DFT results

Crystal  Symmetry  Functional  Calculated band gap [eV]  lab value
trigonal Cd2KRbP2  P-3m1  r²SCAN+rVV10  0.71  -
trigonal In2SeS2  P-3m1  HSE06  1.05  -
monoclinic PuCs5O6  C2/m  r2SCAN  2.30  -
NbSe3  Cmcm  HSE06  0.00  NbSe3 (P21/m): band gap = 0 eV (a metal, no gap)
orthorhombic InNbO4 (indium niobate)  Pnc2  HSE06  4.89  -
triclinic Cr2Sr6Li2ON8  P-1  GW (G0W0 from r²SCAN)  3.13  -
tetragonal MgScCa2O  P4/mmm  r2SCAN  0.00  -
monoclinic CdCu2SiTe2S2  C2  HSE06  1.62  -